DFT results

- CsRbMg2As2 (P4mm): DFT (r2SCAN) lowest optical phonon at the zone centre (negative if imaginary) 62.35 cm⁻¹, mean lattice thermal conductivity at 300 K 2.477 W/(m K), lattice thermal conductivity across the c axis at 300 K 3.372 W/(m K), lattice thermal conductivity along the c axis at 300 K 0.686 W/(m K), mean lattice thermal conductivity at 300 K with a single isotope of each element 2.513 W/(m K)
- beta1-Cu3Al: DFT (r2SCAN) density of states within about 0.2 eV of the Fermi level 0.257 states/eV per atom, mean Fermi velocity 12.19 10⁵ m/s, shear modulus (Hill average) 43.98 GPa, Young's modulus (Hill average) 120.2 GPa, elastic constant C11 158.8 GPa, elastic constant C12 146.2 GPa [observed: Cu3Al (bcc, Im-3m): Young's modulus 81.4 GPa (polycrystal, 873 K)]
- BiCuO4 (Cmmm, no. 65), under biaxial strain of +1% in the (001) plane, other dimensions fixed: DFT (r2SCAN) (remark: without LO-TO splitting) top optical phonon 580 cm⁻¹
- Rb2GaScO4 (P2/m): r²SCAN+D3(BJ) (remark: without LO-TO splitting) top optical phonon 561 cm⁻¹